r2SCAN meta-GGA predicts that Bi incorporated on the W sublattice (Bi_W) (next to 5 S and 1 Te) in a sheet of W2S3Te (1 of 12 replaced) has a cell spin magnetic moment of 1 μ_B and a maximum site-projected spin moment of 0.246 μ_B.

DFT (PBEsol) predicts that F incorporated on the O sublattice (F_O) in layered lithium chromite (1 of 14 replaced) (remark: not the ground state; doubtful: the moment doesn't fit the electron count, so bands are partly filled on this k-mesh) has a cell spin magnetic moment of 21.56 μ_B and a maximum site-projected spin moment of 2.506 μ_B.

HSE06 hybrid DFT predicts that Cd substituting for Al in BaBi2Al2O7 (R32) (25% Cd) has a computed largest eigenvalue gap in the neighborhood of the Fermi level of 2.033 eV, a computed E_gap (HOMO-LUMO) of 1.653 eV, a cell spin magnetic moment of 1 μ_B and a maximum site-projected spin moment of 0.370 μ_B.

optPBE-vdW gives the Nb3TaO8 (001) surface (Immm) (film thickness 10.5 Å) a density of states N(E) averaged over approximately E_F ± 0.2 eV of 0.460 states/eV per atom.

r2SCAN meta-GGA predicts that a neutral missing Hf atom (V_Hf) in WTiHfGe6 (P2) (vs. pure elements, 36 atoms/cell) has an E_form of 3.18 eV.

BEEF-vdW predicts that the L10 PtV (110) surface (film thickness 9.4 Å) has a vacuum work function of 4.86 eV.

HSE06 hybrid DFT predicts that Nb substituting for As in Ge2As2Te5 (P-3m1) (1 in 8) (remark: doubtful: it includes the strain energy of another functional's geometry) has an energy of substitution of -0.97 eV.

DFT (PBEsol) predicts that Bi2CuTi4 (I4/mcm) has an elastic stiffness coefficient c33 of 167.7 GPa, an elastic stiffness coefficient c44 of 38.91 GPa, a polycrystalline Poisson's ratio ν (Hill average) of 0.308, a polycrystalline longitudinal sound velocity of 4.170 km s⁻¹, a polycrystalline shear wave velocity of 2.195 km s⁻¹ and a Debye temperature from elastic wave velocities of 274.3 K.

revTPSS gives Pt substituting for Fe (next to 4 Al and 4 Fe) in Fe3Al (Fm-3m) (16.7% Pt) a density of states N(E) averaged over approximately E_F ± 0.4 eV of 0.657 states/eV per atom, a degree of spin polarisation around E_F of -31.05 %, a cell spin magnetic moment of 10.91 μ_B and a maximum site-projected spin moment of 2.555 μ_B.

DFT (PBEsol) gives Zn incorporated on the Al sublattice (Zn_Al) in Al2SrAs2 (R-3m) (1 of 14 replaced) a computed E_gap (HOMO-LUMO) of 0.000 eV.

DD-r2SCANH predicts that Si incorporated on the P sublattice (Si_P) in H2MnP2O7 (C2/c) (1 of 8 replaced) (remark: doubtful) has a computed largest eigenvalue gap in the neighborhood of the Fermi level of 3.554 eV.

BEEF-vdW gives V3Pd6CuAg2 (Cmmm) a density of states N(E) averaged over approximately E_F ± 0.4 eV of 0.934 states/eV per atom and an alloy formation enthalpy from the P4/mmm parent compounds VPd2Ag and VPd2Cu of 10.55 meV atom⁻¹.

DFT (PBEsol) predicts that a neutral missing Ge atom (V_Ge) (site 7 of 7) in Sn2Si5Ge7 (P1) (vs. pure elements, 28 atoms/cell) has an E_form of 1.88 eV.

GAM gives the (100) surface of TlNi3O6 (C2/m) (9.4 Å film) a density of states N(E) averaged over approximately E_F ± 0.2 eV of 0.297 states/eV per atom, a degree of spin polarisation around E_F of -84.98 % and a maximum site-projected spin moment of 0.795 μ_B.

r2SCAN meta-GGA gives LiK5Sb2 (R-3m) an elastic stiffness coefficient c44 of 1.78 GPa and a polycrystalline Poisson's ratio ν (Hill average) of 0.331.

DSH gives WMoAs2Br2 (P3m1) a computed largest eigenvalue gap in the neighborhood of the Fermi level of 0.936 eV and a computed E_gap (HOMO-LUMO) of 0.936 eV.

DFT (PBEsol) predicts that Sb incorporated on the Si sublattice (Sb_Si) in YMg2Si2 (P2/m) (1 of 12 replaced) has a density of states N(E) averaged over approximately E_F ± 0.4 eV of 0.359 states/eV per atom.

r2SCAN meta-GGA predicts that Ge3Si2C (I-4m2) has a unit cell dimension a of 3.696 angstrom and a c-axis lattice parameter of 15.82 angstrom.

HSE06 hybrid DFT gives Pb incorporated on the vanadium sublattice (Pb_V) in C15 V2Ta (1 of 16 replaced) a density of states N(E) averaged over approximately E_F ± 0.4 eV of 0.492 states/eV per atom.

DFT (PBEsol) predicts that the CuNiCo4 (11-20) surface (P3m1) (film thickness 6.1 Å) has a vacuum work function of 4.57 eV.

PET-MAD-S 1.6 (machine-learned potential) gives InGa4P4As (Cm) a heat of formation of -0.47 eV atom⁻¹.

r2SCAN meta-GGA predicts that a neutral missing Al atom (V_Al) (next to 4 As) in Al2Ga3PAs4 (P1) (30 atoms/cell) has a mean outward relaxation of the nearest neighbours around the defect of -0.163 angstrom and a largest displacement of a host atom of 0.236 angstrom.

DFT (PBEsol) gives Mo2W3Ta2 (C2/m) a density of states N(E) averaged over approximately E_F ± 0.4 eV of 0.481 states/eV per atom.

MACE-MPA-0 (machine-learned potential) gives neutral C in an interstitial position (C_i) in Mn2CuGe2 (Pmma) (vs. pure elements, 30 atoms/cell) an E_form of 1.53 eV.